Formula; Space group; System; Method; Result
cubic lanthanum nickel antimonide LaNiSb; F4̄3m; -; DFT-HSE06; calculated bandgap 0.70 eV
tetragonal lutetium bismuth vanadium oxide LuBiV₂O₈; I4̄; -; DFT-r2SCAN; lowest optical-branch frequency at the BZ center (negative for an imaginary mode) 86.21 cm^-1
orthorhombic Ag₃Zn₂Al intermetallic; Cmmm; -; SG4; density of states N(E) averaged over approximately EF ± 0.2 eV 0.205 states/eV per atom
monoclinic Sc₈Li₃Mg intermetallic; Cm; -; DFT-PBEsol; volume per atom 22.2 Å³ per atom
triclinic NaSr₂InI₂Br₄; P1; at 0.5 GPa; DFT-HSE06; volume per atom 39.0 Å³ per atom
Mo2SSe2Te; R3m; +2.4% biaxial strain in the (0001) plane, other dimensions held; r2SCAN+D3(BJ); lowest optical-branch frequency at the BZ center (negative for an imaginary mode) 25.01 cm^-1
trigonal Sc₃GeTe₂; P3̄m1; -; DFT-r2SCAN; "crystal density 5.304 g/cm^3; average nearest-neighbor distance 2.827 Å; a 4.057 Å; lattice parameter c 10.16 Å; mean distance between the scandium site and the 6 closest atoms 2.896 Å"
orthorhombic AgCu₅Sn₂ intermetallic; Amm2; -; DFT-r2SCAN; formation energy 0.07 eV/atom